When SiGe grown at 800 °C with 18% Ge and Ga doping of 10^19.35 cm⁻³ is calculated with VASP (PBEsol with hybrid band edges), the log10 of the holes per cm³ is 19.35, the log10 of the solubility per cm³ is 19.54 and the supersaturation is -0.0825 eV.